Calculated properties

1. Lu3LiAl2 in P4/mmm: GGA-PBEsol elastic stiffness constant C33 64.36 GPa, elastic stiffness constant C44 57.76 GPa, Poisson's ratio from the Hill-averaged bulk and shear moduli 0.225, isotropic aggregate V_P 3.632 km s⁻¹, v_t (polycrystal) 2.165 km s⁻¹, Debye characteristic temperature from elastic data 256.4 K
2. Ti4S5Te3 in P3m1, +2.4% uniaxial strain along [11-20]: r2SCAN+D3(BJ)-ATM V/N 22.8 Å3/atom
3. Al₄PtNi₃ in Pmmm, fixed Ru₃PtAl₄ cell: HSE lowest q = 0 optical phonon frequency ν_opt (minus sign if imaginary) 32.58 cm^-1
4. AlZn₃ in C2/m, +2% (010) biaxial strain, out-of-plane dimension fixed: HSE calculated energy gap 0.00 eV
5. Cu3AsS4 in I-42m, +1% uniaxial strain along [100]: r²SCAN density of electronic states g(E) within roughly 0.2 eV on either side of the Fermi level 0.078 states/eV per atom, elastic strain energy 0.351 meV/atom, uniaxial stress σ (positive in tension) 0.596 GPa
6. AgTa₂Br₁₂ in P-1: HSE12 density of electronic states g(E) within roughly 0.4 eV on either side of the Fermi level 0.194 states/eV per atom
7. WOCl3 in Cmcm: HSE calculated energy gap 0.00 eV
8. Cu₂PtCa in R3m: GGA-PBEsol bulk modulus B 67 GPa
9. Sc4SnO8 in C2/m: r2SCAN+D3(BJ) direction-averaged optical dielectric constant 4.019, zero-frequency electronic refractive index (directional average) 2.005
10. PtRh₂LuB in P4/mmm: optB88-vdW density of electronic states g(E) within roughly 0.2 eV on either side of the Fermi level 0.056 states/eV per atom
11. CuKF₂ in R-3m: PBEsol+U V/N 20.6 Å3/atom
12. MoV in Pm-3m: HSE formation energy -0.15 eV per atom